Q: What does r2SCAN with spin–orbit coupling give for AgMgCrF6 (space group No. 163)?
A: The orbital moment per Cr atom (M ∥ c) is -0.027 μ_B and the μ_orb of Cr (spins ∥ [1 −1 0]) is -0.026 μ_B.

Q: What does r2SCAN meta-GGA give for GaSnF5 (space group No. 71)?
A: The stiffness coefficient c11 is 166 GPa, the stiffness coefficient c12 is 75.8 GPa, the stiffness coefficient c13 is 25.1 GPa, the stiffness coefficient c22 is 100 GPa, the stiffness coefficient c23 is 24.7 GPa and the stiffness coefficient c33 is 223 GPa.